Calculated properties

Q: What does optB88-vdW//rev-vdW-DF2 give for the reaction MoCl4(g) → Mo(s) + 2 Cl2(g) (remark: this method missed its lab check, putting depositions too far uphill)?
A: The ΔE_elec of reaction is 4.15 eV, the Gibbs free energy change at 200 °C for gaseous reactants and products each at 1 bar is 3.67 eV, the Gibbs free energy change at 300 °C for gaseous reactants and products each at 1 bar is 3.58 eV and the Gibbs free energy change at 400 °C for gaseous reactants and products each at 1 bar is 3.48 eV.

Task: estimate the optB88-vdW//rev-vdW-DF2 result for the reaction Ru(EtCp)2(g) + 37/2 O2(g) → Ru(s) + 14 CO2(g) + 9 H2O(g) (remark: this method missed its lab check, putting depositions too far uphill).
Answer: ΔE_elec of reaction -76.15 eV, Gibbs free energy change at 200 °C for gaseous reactants and products each at 1 bar -77.80 eV, Gibbs free energy change at 300 °C for gaseous reactants and products each at 1 bar -78.24 eV and Gibbs free energy change at 400 °C for gaseous reactants and products each at 1 bar -78.68 eV

Task: estimate the optB88-vdW//rev-vdW-DF2 result for the reaction Ir(C2H4)2(acac)(g) + 3/2 N2H4(g) → Ir(s) + 2 C2H4(g) + 3 HCN(g) + 2 CO(g) + 5 H2(g) (acac: acetylacetonate) (remark: this method missed its lab check, putting depositions too far uphill).
Answer: ΔE_elec of reaction 6.12 eV, Gibbs free energy change at 200 °C for gaseous reactants and products each at 1 bar -1.92 eV, Gibbs free energy change at 300 °C for gaseous reactants and products each at 1 bar -3.28 eV and Gibbs free energy change at 400 °C for gaseous reactants and products each at 1 bar -4.64 eV

Q: What does r2SCAN+rVV10//rev-vdW-DF2 give for the reaction Rh(CH2CHCH2)3(g) + 9 (CH3)2NNH2(g) → Rh(s) + 9 CH3NCH2(g) + 9 HCN(g) + 33/2 H2(g) (remark: this method missed its lab check, putting depositions too far uphill)?
A: The ΔE_elec of reaction is 18.43 eV, the Gibbs free energy change at 200 °C for gaseous reactants and products each at 1 bar is -2.97 eV, the Gibbs free energy change at 300 °C for gaseous reactants and products each at 1 bar is -6.47 eV and the Gibbs free energy change at 400 °C for gaseous reactants and products each at 1 bar is -10.03 eV.